Task: estimate the DFT-PBEsol result for a neutral hydrogen interstitial (H_i) in wurtzite zinc telluride (36-atom supercell, Te-rich conditions).
Answer: defect formation energy 1.86 eV

Task: estimate the DFT-PBE result for a neutral germanium self-interstitial (Ge_i) in TiPtGe [I-4m2] (24-atom supercell, +0.8% in-plane biaxial strain, (001)-oriented in the ordered crystal's frame, pure-element reservoirs) (remark: doubtful: it includes the strain energy of another functional's geometry).
Answer: defect formation energy 2.84 eV